Simulation summary

Within r2SCAN, NiAs-type AlP (P63/mmc) is found to have a computed band gap of 0.00 eV. Experimentally, AlP (phase not stated) has a band gap of 2.45 eV (approximate).
Co24Pt5 (I-43m) was studied in r2SCAN, where its computed band gap equals 0.00 eV.
Mg4CdTe5 (P3m1, No. 156) was studied in DD-RSH-CAM with spin-orbit coupling, where its computed band gap equals 2.89 eV.
Ge3TeSe2 (P3m1, No. 156) was studied in HSE06+D3, where its computed band gap equals 0.66 eV.